Computed values

crystal  space group  system  theory  remark  result
cubic calcium difluoride  -  lanthanum on the calcium site (La_Ca), net spin 0 μB at charge -1 and 1 μB at charge -2  HISS  a lower electronic state was found; such values missed their lab check  Franck-Condon photoionization energy for electron release from charge -2 1.43 eV; photon energy of vertical emission on hole capture at charge -2, if radiative 9.17 eV
monoclinic HfO2  P21/c  vacancy of Hf next to interstitial H, net spin 0 μB at charge +1 and 1 μB at charge 0, in a metastable form at charge 0  r²SCAN  the host also self-traps holes; such energies were too low in their lab check  E_abs for hole photoemission to the valence band from q = +1 (vertical) 4.37 eV